Simulation summary

Task: estimate the LAK on r2SCAN geometries result for an H atom (neighbours Ga at 1.66 Å (which has 4 O), Zn at 1.84 Å (4 O); nearest O at 2.49 and 2.62 Å) at an O vacancy holding one H (charge -1; as H on metal; the missing O was bonded to 1 In, 1 Ga and 2 Zn; nearest metals Zn at 1.7 Å, Ga at 2.0 Å, Zn at 2.3 Å, In at 2.5 Å and Zn at 3.2 Å) in InGaZnO4 (amorphous, low density, 4.75 g/cm³) (remark: such values missed their lab check, which had only other elements; a learned potential made the glass; it may ionize in a larger cell; metals trap two of the electrons, and in HSE06 such forms are almost never as stable as charge +1).
Answer: quadrupole coupling C_Q of ²H 0.070 MHz and field-gradient asymmetry η 0.07